Compound; System; Functional; Remark; Stable charge state at the Si VBM [e]; q at EF = E_CBM of Si [e]
Au_Si + H near the SiO2/Si(001) interface; 3.6 Å into the Si from interface 1; HISS; "one site in one model; shallow levels aren't counted"; 1; -1
a Si dangling bond (backed by three Si) with B in place of the Si near the interface of Si2N2O on Si(001); 1.0 Å into the Si from interface 2; HISS; "one site in one model; shallow levels aren't counted"; 0.00; -1
a Si vacancy near the interface of HfO2/SiO2 on Si(110); 2.7 Å into the Si from interface 4, the lower (110) face of Si against SiO2, at a site bonded to 4 Si; HSE06 hybrid DFT; "one site in one model; shallow levels aren't counted; a nearby site is lower; a lower state of another sort isn't counted"; 1; -2
O vacancy near the interface of Hf0.5Zr0.5O2 on SiO2 on Si(001); 0.1 Å into the amorphous SiO2 from interface 2, the first interface of SiO2 with Hf0.5Zr0.5O2; TASK; "one site in one model; shallow levels aren't counted"; 2; 1